- BiMg2InN4 (Pmn21), temperature: 300, grain: 20, mass of: Bi, mass: 121.8: Boltzmann equation in the hybrid HSE06, with Bi's mass set to 121.8 mean lattice thermal conductivity at 300 K by the Boltzmann equation in HSE06, with one element's mass changed 50.49 W/(m K), lattice thermal conductivity in its best direction at 300 K by the Boltzmann equation in HSE06, with one element's mass changed 68.04 W/(m K), lattice thermal conductivity in its worst direction at 300 K by the Boltzmann equation in HSE06, with one element's mass changed 37.73 W/(m K), ratio of the best direction's lattice thermal conductivity to the worst's at 300 K by the Boltzmann equation in HSE06, with one element's mass changed 1.80, mean lattice thermal conductivity with one isotope of each element at 300 K by the Boltzmann equation in HSE06, with one element's mass changed 51.47 W/(m K), mean width of the phonons, as a share of their frequency, at 300 K by the Boltzmann equation in HSE06, with one element's mass changed 0.44 %
- YMoN3 (C2/c), temperature: 300, mass of: Mo, mass: 184.0: Boltzmann equation in the hybrid HSE06, with Mo's mass set to 184 mean lattice thermal conductivity at 300 K by the Boltzmann equation in HSE06, with one element's mass changed 6.95 W/(m K), lattice thermal conductivity in its best direction at 300 K by the Boltzmann equation in HSE06, with one element's mass changed 9.68 W/(m K), lattice thermal conductivity in its worst direction at 300 K by the Boltzmann equation in HSE06, with one element's mass changed 5.02 W/(m K), ratio of the best direction's lattice thermal conductivity to the worst's at 300 K by the Boltzmann equation in HSE06, with one element's mass changed 1.93, mean lattice thermal conductivity with one isotope of each element at 300 K by the Boltzmann equation in HSE06, with one element's mass changed 7.05 W/(m K), mean width of the phonons, as a share of their frequency, at 300 K by the Boltzmann equation in HSE06, with one element's mass changed 1.75 %